Computed values

Q: What does DFT (r2SCAN) give for the yttrium iron silicide Y$_{3}$Fe$_{2}$Si$_{4}$ (#12)?
A: The elastic constant (C44) is 59.6 GPa, the elastic constant (C55) is 61.6 GPa, the elastic constant (C66) is 84.0 GPa, the elastic constant (C15) is 15.0 GPa, the elastic constant (C25) is 2.7 GPa and the elastic constant (C35) is -14.4 GPa.

Task: estimate the DFT (r2SCAN) result for Pd2CrSe4 (P4122).
Answer: mean Bader charge (Pd) 0.23 e, mean Bader charge (Cr) 1.21 e and mean Bader charge (Se) -0.42 e